DFT results

## orthorhombic In2AlGaP2As2 in Cmm2, orthorhombic
DFT-PBEsol results
energy relative to the P2 order: 0.113 meV/atom

## triclinic HfGe3O8 in P-1, triclinic, P-1 order with 41% unlike pairs
DFT-PBEsol results
energy relative to the P2 order: 0.020 meV/atom